Computed values

Compound; Case; Method; Remark; Result
amorphous Al2O3 with 7.2 OH per nm²; "MoO2Cl2 adsorbed on a full inhibitor layer of (dimethylamino)trimethylsilane (bound by SiMe3(NMe2) + H* → SiC3H9* + C2H7N; 2.7 per nm²), less one molecule per cell,, 1.11 nm² cell"; transition-state theory on ωB97M-V//r²SCAN+rVV10; "not checked against measurements; one patch of a glass that a learned potential made; the slab has a lower form; with estimated vibrations"; "Arrhenius E_des for intact molecular desorption at 400 °C 1.43 eV; log10(k_des/s⁻¹) for molecular desorption at 250 °C 3.6; log10(k_des/s⁻¹) for molecular desorption at 400 °C 6.7; log10(k_des/s⁻¹) for molecular desorption at 550 °C 8.6"
amorphous SiO2 with 4.1 OH/nm²; diethyl disulfide adsorbed, A = 1.45 nm² per cell; transition-state theory on r²SCAN+rVV10; "not checked against measurements; one patch of a glass that a learned potential made; the slab has a lower form"; "Arrhenius E_des for intact molecular desorption at 250 °C 0.92 eV; log10 of the frequency factor for molecular desorption in s⁻¹ at 250 °C 16.9; log10(k_des/s⁻¹) for molecular desorption at 150 °C 5.9; log10(k_des/s⁻¹) for molecular desorption at 250 °C 8.1; log10(k_des/s⁻¹) for molecular desorption at 350 °C 9.5; log10(k_des/s⁻¹) for molecular desorption at 450 °C 10.5"
clean W(110); acetic acid adsorbed, A = 1.13 nm² per cell; transition-state theory on optB88-vdW//r²SCAN+rVV10; "not checked against measurements; the adsorbed molecule has a nearly broken bond"; "Arrhenius E_des for intact molecular desorption at 250 °C 1.79 eV; log10(k_des/s⁻¹) for molecular desorption at 150 °C -2.5; log10(k_des/s⁻¹) for molecular desorption at 250 °C 1.6; log10(k_des/s⁻¹) for molecular desorption at 350 °C 4.4; log10(k_des/s⁻¹) for molecular desorption at 450 °C 6.3"
a-Si3N4 slab terminated by NH2 (4.3 nm⁻²) and NH (4.3 nm⁻²); "(cyclopentadienyl)tris(dimethylamido)hafnium adsorbed on a full inhibitor layer of trichloro(propyl)silane (bound by Si(nPr)Cl3 + H* → SiC3H7Cl2* + HCl; 2.6 per nm²), A = 1.16 nm² per cell"; transition-state theory on ωB97M-V//r²SCAN+rVV10; "not checked against measurements; one patch of a glass that a learned potential made; the slab has a lower form; with estimated vibrations"; "Arrhenius E_des for intact molecular desorption at 250 °C 0.83 eV; log10(k_des/s⁻¹) for molecular desorption at 150 °C 9.2; log10(k_des/s⁻¹) for molecular desorption at 250 °C 11.1; log10(k_des/s⁻¹) for molecular desorption at 350 °C 12.4"